First-principles data

r²SCAN+D3(BJ) run on TiBr₂ (space group Cm) finished: atomic volume = 22.6 Å3/atom